Simulation summary

crystal  space group  system  functional  remark  result
Cu(111) slab  -  film 4.1 angstroms in thickness  BLYP  -  near-Fermi-level density of states (DOS, window half-width ≈ 0.2 eV) 0.341 states/eV per atom
tetragonal AlLiSi(001) slab  P4/nmm, No. 129  film 6.6 angstroms in thickness  RPBE+D3  -  near-Fermi-level density of states (DOS, window half-width ≈ 0.2 eV) 0.141 states/eV per atom
tetragonal GaMnGe(001) slab  P4/nmm, No. 129  film 17.6 angstroms in thickness  DFT (PBE)  -  near-Fermi-level density of states (DOS, window half-width ≈ 0.2 eV) 0.501 states/eV per atom; spin polarisation near the Fermi level -0.97 %; maximum local spin moment 2.227 μB
tetragonal ordered Sn0.6Ge0.4(100) slab  P4/mbm, No. 127  film 8.0 angstroms in thickness  WC  -  near-Fermi-level density of states (DOS, window half-width ≈ 0.2 eV) 0.433 states/eV per atom
rhombohedral NiCoSi4(11-20) slab  R-3m, No. 166  film 3.8 angstroms in thickness  DFT (PBE)  -  near-Fermi-level density of states (DOS, window half-width ≈ 0.2 eV) 0.497 states/eV per atom
monoclinic Ni3Fe2  C2/m, No. 12  -  DFT (PBEsol)  -  near-Fermi-level density of states (DOS, window half-width ≈ 0.2 eV) 0.927 states/eV per atom; spin polarisation near the Fermi level -63.84 %; maximum local spin moment 2.575 μB
monoclinic MoW2GeSi5(010) slab  Cm, No. 8  film 6.8 angstroms in thickness  DFT (PBEsol)  -  near-Fermi-level density of states (DOS, window half-width ≈ 0.2 eV) 0.719 states/eV per atom
TiNbC2  R-3m  (11-20) surface, 9.3 Å film  DFT (r2SCAN)  -  near-Fermi-level density of states (DOS, window half-width ≈ 0.2 eV) 0.338 states/eV per atom
InBPAs  P3m1  (11-20) surface, 5.6 Å film  PBEsol+D3(BJ)  doubtful  near-Fermi-level density of states (DOS, window half-width ≈ 0.2 eV) 0.165 states/eV per atom
monoclinic TiZrAs2Br2  P2/m, No. 10  nanosheet, 2-layer slab  DFT (LDA)  doubtful: the k-mesh, or the interpolation on it, may be too coarse  near-Fermi-level density of states (DOS, window half-width ≈ 0.2 eV) 0.368 states/eV per atom
hexagonal SnNi3(0001) slab  P63/mmc, No. 194  film 10.5 angstroms in thickness  DFT (r2SCAN)  doubtful  near-Fermi-level density of states (DOS, window half-width ≈ 0.2 eV) 0.797 states/eV per atom
hexagonal TiC  P63/mmc, No. 194  -  rVV10  -  near-Fermi-level density of states (DOS, window half-width ≈ 0.2 eV) 0.127 states/eV per atom